Computed values

PBEsol on rescaled r2SCAN geometries run on NbC [Fm3̄m, #225], boron trapped by the niobium vacancy (remark: not checked against measurements) finished: common logarithm of the vacancy content per matrix atom that puts half of the B in B–vacancy complexes at 100 °C = -47.0, common logarithm of the vacancy content per matrix atom that puts half of the B in B–vacancy complexes at 400 °C = -26.2, common logarithm of the vacancy content per matrix atom that puts half of the B in B–vacancy complexes at 800 °C = -16.6
PBE0-D4//rev-vdW-DF2 run on sublimation Mg2(hmds)2(C7H12N3)2(s) → Mg2(hmds)2(C7H12N3)2(g) (C7H12N3 has SMILES C1CN=C2[N-]CCCN2C1), molecular crystal, space group Pbca, 4 formula units per primitive cell, an ordered model of a disordered crystal (remark: the same calculation in rev-vdW-DF2 missed its lab check on differences between like compounds) finished: sublimation energy excluding zero-point and thermal contributions = 168.2 kJ mol⁻¹, heat of sublimation at 298 K (approximated as static energy − 2RT) = 163.2 kJ mol⁻¹, dispersion component (D4) of the static energy of sublimation = 193.6 kJ mol⁻¹
DFT-r2SCAN run on amorphous In-Ga-Zn oxide (In:Ga:Zn = 1:1:2), In atom (bonded to 5 O; to 6 O without the defect; 2.34 Å from the defect) at an O vacancy (charge +2; the missing O was bonded to 2 In and 2 Zn; nearest metals Zn at 2.3 Å, In at 2.3 Å, In at 2.3 Å, Zn at 2.8 Å and Zn at 3.2 Å) (remark: not checked against measurements; a learned potential made the glass; without the cell's charged background, about 0.2 eV higher per unit of positive charge; with the core hole its sign may differ) finished: initial-state ΔBE(In 1s) vs. the In mean in the defect-free film = 0.44 eV, change in the atom's initial-state In 1s binding energy on introducing the defect = 0.75 eV
PBEsol ΔSCF on r2SCAN+rVV10 geometries run on NH₂- and NH-covered beta-phase Si₃N₄(0001) (6.0 and 6.0 per nm², respectively), C atom (in C6H18N3Zr; bonded to 3 H and N; one of 2 alike) of the adsorbed product of the step N-Zr(NEtMe)3* + NH3 → N-Zr(NH2)(NEtMe)2* + HNEtMe (earlier: Zr(NEtMe)4 binds at N-H and loses NEtMe as HNEtMe), coverage 0.67 per nm² (remark: its lab check passed, but had no case like this; the product may have lower forms) finished: C 1s core-level binding energy (CLBE, from the surface's pre-adsorption vacuum level, aligned to one measured peak) = 289.24 eV
r2SCAN on HSE06 geometries run on monoclinic HfO2 [P21/c], Ca on Hf's site next to a vacancy of O, charge -1, spin 1/2, on the O site with 3 Hf at a mean 2.08 Å, about C1 symmetry, nucleus: O with 3 Hf at 2.04 to 2.18 Å, 3.73 Å from the atom with the most spin finished: C_Q(¹⁷O) = 1.02 MHz, site spin magnetisation (Voronoi-cell integration) = 0.034 electrons
DFT-r2SCAN run on CoSi [P2₁3, #198], isolated 1.75 nm thick (100) slab, 32 atomic layers, both faces Co/Si-terminated and cut 0.87 Å above the next Co/Si layer, with 5.2 O atoms/nm² adsorbed in an ordered layer on the top face, 300 K, current along the more conductive in-plane <100> axis, by projection on atomic spheres (remark: magnetic here, unlike the bulk, perhaps spuriously) finished: G_layer/G_total (ballistic, layer 18 from the top, Si) = 0.2 %, G_layer/G_total (ballistic, layer 19 from the top, Si) = 0.2 %, G_layer/G_total (ballistic, layer 20 from the top, Co) = 3.9 %, G_layer/G_total (ballistic, layer 21 from the top, Co) = 5.0 %, G_layer/G_total (ballistic, layer 22 from the top, Si) = 0.3 %, G_layer/G_total (ballistic, layer 23 from the top, Si) = 0.4 %
LC-ωPBE-D3(BJ)/SMD//B3LYP-D4 run on breaking of the Si-N bond in a cluster model of SiCN, Si(CH₃)(OH)₂-NHSiH₃, on reaction with H₂F₃⁻ in the aqueous phase, 3 further explicit waters, etchant at 1 mol/L, associative path (remark: this method missed its lab check; in ωB97M-V/SMD it lies below a neighboring minimum, so is no barrier from that side) finished: ΔG_TS2 relative to the free reactants (Si-N breaking, T = 25 °C) = 9.8 kJ mol⁻¹
DFT-HSE06 run on wurtzite AlN, Mg_Al–V_N pair, charge +1, spin 1/2, about Cs symmetry, nucleus: Al with 4 N at 1.84 to 1.90 Å, 3.16 Å from the atom with the most spin finished: quadrupole coupling constant C_Q(²⁷Al) = -4.39 MHz, asymmetry parameter η = 0.53, site spin magnetisation (Voronoi-cell integration) = 0.004 electrons, s contribution to the site's PAW-sphere spin magnetisation = 0.001 electrons, l = 1 component of the spin population in the atom's PAW sphere = -0.001 electrons